First-principles data

hexagonal intermetallic Ca₃Au₅ in P6̄2m, No. 189, wavelength: 633, thickness: 10 by PBEsol => b* component in CIE L*a*b* color space 11, chroma in the L*a*b* color space 13, flat-surface absorptance averaged over the solar spectrum 36 %, daylight transmittance at a film thickness of 10 nm 41 %, hyperbolic bandwidth 0.00 eV, difference in reflectivity between polarization directions at a wavelength of 633 nm 44 points